Simulation summary

Formula  Symmetry  System  Functional  Remark  Result
Ti3NiSi4  Pm  -  DFT-LDA  -  a 4.905 Å; lattice constant b 3.817 Å; unit-cell parameter c 5.914 Å; density 4.837 g/cm^3; nearest-neighbor distance averaged over all atoms 2.407 Å; angle between the a and c axes of the conventional cell 102.7 degrees
InAlAs2  F-43m, #216  in the InAlP2 lattice  GLLB-SC  -  calculated minimum direct band gap 1.680 eV
IrPt2NiAl4  Pmm2, #25  -  r2SCAN meta-GGA  doubtful: it includes the strain energy of another functional's geometry  heat of formation -0.92 eV atom⁻¹
LaNiCd  Pnma, #62  -  DFT (PBE)  -  magnetic moment 0.00 μB/atom
Mo3TlN  Pm-3m  -  PET-OMat-S (machine-learned potential)  -  bulk modulus K 222 GPa
TaZrS4  P2/m  -  rev-vdW-DF2  doubtful: it includes the strain energy of another functional's geometry  heat of formation -1.44 eV atom⁻¹
InGa2AlAs4  R3m, #160  -3% axial strain along [0001] at fixed cross-section  PBE+D4  -  calculated minimum direct band gap 0.389 eV
TiHf3O8  Cmmm, #65  -  DFT (PBEsol)  without LO-TO splitting  highest phonon wavenumber at q = 0 (without LO–TO splitting) 801 1/cm
Sb4OSe4Te  Cm, #8  -  PBE+D3(BJ)  -  a 19.73 Å; lattice constant b 3.968 Å; unit-cell parameter c 6.807 Å; density 5.957 g/cm^3; nearest-neighbor distance averaged over all atoms 2.639 Å; angle between the a and c axes of the conventional cell 97.97 degrees
CaScMn2O6  Pmn21  -  r2SCAN meta-GGA  -  maximum local spin moment 3.400 μ_B
Mg14AgSb  P-6m2  +1% uniaxial strain along [0001]  r2SCAN meta-GGA  -  average volume per atom 21.9 Å³ per atom
Pb6PAs3  R-3m  +0.5% biaxial strain in the (0001) plane  DFT (PBE)  doubtful: the k-mesh, or the interpolation on it, may be too coarse  density of states at the Fermi level 0.162 states/eV per atom